First-principles data

When GaAlO₃ [R32] (+1.2% uniaxial strain along [0001]) is calculated with PBE, the mean atomic volume is 9 Å3/atom. We ran SevenNet-l3i5 (machine-learned potential) on Sr₂PtTeO₆ [I4/m] (-1.5% biaxial strain in the (100) plane) and found that its mean atomic volume is 14 Å3/atom.